Computed values

* W3Si4 (I4/mmm): r2SCAN energy of formation -0.27 eV per atom